DFT results

Cu (space group Fm-3m), interstitial S diffusion, H$_2$S and H$_2$ partial pressures of 1 bar each, dilute-solution approximation, compound formation neglected by r2SCAN+rVV10 + harmonic transition-state theory on rescaled r2SCAN geometries and vibrations (remark: not checked against measurements; the small cell strains the saddle, raising its energy) → base-10 logarithm of the permeability in atoms per meter per second at 100 °C -27.2, base-10 logarithm of the permeability in atoms per meter per second at 400 °C -6.0, base-10 logarithm of the permeability in atoms per meter per second at 800 °C 4.0
TiAl3 (space group I4/mmm), C migration by the interstitial mechanism, in the fastest direction, nearly isotropic, under 1 bar each of CH4 and H2, as if the solution stayed dilute and no compound formed by RPBE + harmonic transition-state theory on rescaled r2SCAN geometries and vibrations (remark: not checked against measurements; beyond the dilute limit, so only a formal value) → base-10 logarithm of the permeability in atoms per meter per second at 800 °C 12.2